{"compound": "rhombohedral AsSbSe₂Te", "space_group": "#160", "method": "GW (G₀W₀@PBE)", "theoretical band gap [eV]": 0.46}
{"compound": "In3GaP4", "space_group": "P-43m", "system": "-3% biaxial strain in the (001) plane", "method": "GLLB-SC", "remark": "doubtful", "mean electron effective mass [electron masses]": 0.11}
{"compound": "trigonal Hg₂PBr", "space_group": "#156", "method": "PET-OMAD-S (machine-learned potential)", "lowest optical phonon at the zone centre (negative if imaginary) [cm⁻¹]": 39.80}
{"compound": "orthorhombic ordered Ge₀.₂₅Si₀.₇₅O₂", "space_group": "#65", "method": "rev-vdW-DF2", "mean electron effective mass [electron masses]": 0.39}